Computed values

hexagonal AsPbRb (P63mc) by HSE06 → computed band gap 0.7 eV